Simulation summary

TiI2 adsorbate on (021)-oriented C49 TiSi2 terminated by its Si plane (lattice constants a < c < b)
functional: rev-vdW-DF2
shortest interfacial Ti–Si bond, adsorbate Ti to surface Si: 2.50 angstrom
shortest bond between an Ti atom of the adsorbate and an Ti atom of the surface: 2.93 angstrom
shortest interfacial I–Ti bond, adsorbate I to surface Ti: 3.11 angstrom
shortest interfacial I–Si bond, adsorbate I to surface Si: 3.06 angstrom
longest intra-adsorbate Ti-I bond length: 2.85 angstrom